First-principles data

Hf2Zr3N4 (P-3m1), +3% biaxial strain in the (0001) plane, other dimensions held | DFT (PBEsol) | energy relative to the unstrained cell: 35.94 meV/atom | mean in-plane stress, positive in tension: 14.08 GPa
Hg₅ZnSe₅Te (P3), (0001) biaxial strain, ε = +1% | OFR2 | energy relative to the unstrained cell: 1.298 meV/atom | mean in-plane stress, positive in tension: 0.798 GPa
Ti₂Cu₃Ag₃ (Pmm2), (001) biaxial strain, ε = -1.2% | MACE-MPA-0 (machine-learned potential) | energy relative to the unstrained cell: 2.650 meV/atom | mean in-plane stress, positive in tension: -2.350 GPa
orthorhombic KAlO₂, (001) biaxial strain, ε = +1.6% | r²SCAN+rVV10 | energy relative to the unstrained cell: 2.327 meV/atom | mean in-plane stress, positive in tension: 1.647 GPa
V₂PdCu (P4/mmm), strained +3% in shear between [001] and [110] | PET-OMat-S (machine-learned potential) | energy relative to the unstrained cell: 3.950 meV/atom | shear stress: 3.155 GPa
BaTiAs₂O₈ (P3̄), (0001) biaxial strain, ε = +1.5% | r2SCAN meta-GGA | energy relative to the unstrained cell: 1.132 meV/atom | mean in-plane stress, positive in tension: 1.031 GPa
y-Y₂Si₂O₇, strained +6.75% in shear between [001] and [010] | PET-OMat-S (machine-learned potential) | energy relative to the unstrained cell: 13.93 meV/atom | shear stress: 4.954 GPa
RhGa (P213), -1% biaxial strain in the (001) plane | DFT (PBEsol) | energy relative to the unstrained cell: 2.962 meV/atom | mean in-plane stress, positive in tension: -3.185 GPa
Ag₂PdO₂ (Immm), (010) biaxial strain, ε = -1% | r2SCAN meta-GGA | energy relative to the unstrained cell: 1.456 meV/atom | mean in-plane stress, positive in tension: -1.548 GPa
Ni₂In₃ (P3̄m1), uniaxial ε_[0001] = +2.4%, ε_⊥ = 0 | CHGNet 0.3.0 (machine-learned potential) | energy relative to the unstrained cell: 4.332 meV/atom | uniaxial stress, positive in tension: 2.879 GPa
Y₄FeRuCo₂ (Pm), (010) biaxial strain, ε = -0.75% | MACE-MPA-0 (machine-learned potential) | energy relative to the unstrained cell: 0.814 meV/atom | mean in-plane stress, positive in tension: -0.822 GPa
In₆WO₁₂ (R3̄), (112̄0) biaxial strain, ε = +1.5% | DFT (PBEsol) | energy relative to the unstrained cell: 3.911 meV/atom | mean in-plane stress, positive in tension: 3.552 GPa
Cs2CrClBr5 (I4mm), +1.2% biaxial strain in the (001) plane | PET-OMat-S (machine-learned potential) | energy relative to the unstrained cell: 0.220 meV/atom | mean in-plane stress, positive in tension: 0.074 GPa
BaCuZn₂ (Cmcm), uniaxial strain ε = +0.75% along [100] | PET-OMat-S (machine-learned potential) | energy relative to the unstrained cell: 0.179 meV/atom | uniaxial stress, positive in tension: 0.330 GPa
Ge₃Sn₃Si₂ (Cm), (001) biaxial strain, ε = +0.5% | MACE-MPA-0 (machine-learned potential) | energy relative to the unstrained cell: 0.292 meV/atom | mean in-plane stress, positive in tension: 0.350 GPa
C₁₈H₄Cl₄As₄S₄ (P1̄), uniaxial strain ε = +1.5% along [001] | r²SCAN+D3(BJ) | energy relative to the unstrained cell: 0.415 meV/atom | uniaxial stress, positive in tension: 0.535 GPa
SnClI (Pnma), +1% uniaxial strain along [010] | rev-vdW-DF2 | energy relative to the unstrained cell: 0.233 meV/atom | uniaxial stress, positive in tension: 0.245 GPa
LiCuZnHfS₄ (P222), uniaxial strain ε = +2% along [010] | PET-MAD-S 1.6 (machine-learned potential) | energy relative to the unstrained cell: 0.901 meV/atom | uniaxial stress, positive in tension: 0.718 GPa
FePd₂Se₂ (Ibam), uniaxial ε_[010] = -2.4%, ε_⊥ = 0 | r2SCAN meta-GGA (remark: doubtful) | energy relative to the unstrained cell: 3.838 meV/atom | uniaxial stress, positive in tension: -3.188 GPa
gamma-TaNO, (100) biaxial strain, ε = +0.8% | DFT (PBEsol) | energy relative to the unstrained cell: 1.795 meV/atom | mean in-plane stress, positive in tension: 2.830 GPa
InGa3Sb3As (R3m), -2% uniaxial strain along [11-20] | PET-OMat-S (machine-learned potential) | energy relative to the unstrained cell: 2.831 meV/atom | uniaxial stress, positive in tension: -1.508 GPa
corundum-type Mg₄Ta₂O₉, (112̄0) biaxial strain, ε = +2% | SevenNet-0 (machine-learned potential) | energy relative to the unstrained cell: 6.980 meV/atom | mean in-plane stress, positive in tension: 4.898 GPa
ZrTi₇Au₂Ag₂ (I4mm), (001) biaxial strain, ε = +1.5% | SevenNet-l3i5 (machine-learned potential) | energy relative to the unstrained cell: 0.975 meV/atom | mean in-plane stress, positive in tension: 0.554 GPa
K4Na2SbBi (P-6m2), -3.6% uniaxial strain along [1-100], other dimensions held | DFT (PBEsol) | energy relative to the unstrained cell: 5.604 meV/atom | uniaxial stress, positive in tension: -1.284 GPa